tetragonal BaAl4(100) surface (space group I4/mmm), 13.6 Å thick film | PBEsol | mean distance to the nearest neighbour 2.831 Å | distance between the film's outermost nuclei 11.51 Å | shortest distance between two atoms 2.635 Å
Li2ZnSi3 (space group Cm), Al substituting for Si (next to 3 Li and 4 Si), 1 in 12 | PBE | substitution energy -0.36 eV
orthorhombic tridymite (SiO2) (space group C2221), (110) slab, 4.4 Å thick film | HSE06@PBE | ionization energy 9.72 eV; vs experiment: SiO2 (amorphous): ionisation energy = 9.4 eV
hexagonal WMoS4 (space group P-6m2), neutral Mo(S) center (next to 3 Mo), 24-atom cell, μi = μi(pure element) | PET-OMat-S (machine-learned potential) (remark: doubtful: it includes the strain energy of another functional's geometry) | formation energy 4.79 eV